Calculated properties

Zr$_6$GeBi$_2$(10$\bar{1}$0) [P$\bar{6}$2m] (6.6 Å thick layer) was studied in HISS (remark: doubtful: it includes the strain energy of another functional's geometry), where its surface energy equals 1.5 J/m².
Within HSE12s, PtPdAuGa [P4mm] is found to have a volume per atom of 15 Å³ per atom.
Within r2SCAN+rVV10, SrNi$_4$In$_2$(101) [I4/mcm] (8.3 Å thick layer) is found to have a workfunction of 3.5 eV.
Within MACE-MPA-0 (machine-learned potential), Lu$_2$Cu$_2$O$_5$ [C2/m] is found to have a bulk modulus B of 146 GPa.
PtNi$_2$ [Cmcm] was studied in optB88-vdW (remark: doubtful: it includes the strain energy of another functional's geometry), where its E$_f$ equals -0.1 eV atom⁻¹.
Within GGA-PBEsol, a neutral vacant Ca site (Vac$_{\mathrm{Ca}}$) in Ca$_2$AgZn$_4$Ge$_3$ [P$\bar{4}$m2] (supercell of 30 atoms) is found to have an average outward displacement of the defect's nearest neighbors of -0.013 Å and a max. displacement of host atoms of 0.074 Å.
A B dopant on a S site (B$_{\mathrm{S}}$) in dihafnium sulfide [P6$_3$/mmc] (1 of 8 replaced) was studied in optB88-vdW, where its density of electronic states g(E) within roughly 0.4 eV on either side of the Fermi level equals 0.447 states/eV per atom.
SnSe$_3$(100) [P2$_1$/m] (16.8 Å thick layer) was studied in r²SCAN, where its surface energy equals 0.1 J/m².